Compound, Symmetry, Theory, Calculated widest gap near the Fermi level [eV], Calculated gap between filled and empty levels [eV], Largest spin moment on one atom [μB]
Ac2MnO2Se2, P-1, RS-DDH, 2.886, 2.886, 4.208